Calculated properties

| Compound | Symmetry | Method | Average energy of a set of vacancies [eV] |
|---|---|---|---|
| scandium titanium antimonide (ScTiSb) | Pnma | r2SCAN+rVV10 | 2.12 |